DFT results

1. Pt(111) (clean surface), bis(cyclopentadienyl)dimethylhafnium adsorbed, lateral cell area: 1.07 nm²: r²SCAN+rVV10 (remark: a lower, reacted state exists; its electronic state is in doubt) shortest hafnium–platinum distance, from the molecule to the surface 2.84 Å, shortest carbon–platinum distance, from the molecule to the surface 2.09 Å, largest relative Hf–C bond length change (elongation) in the adsorbed molecule 18 %, sum of the Bader net atomic charges over the adsorbed molecule 0.80 e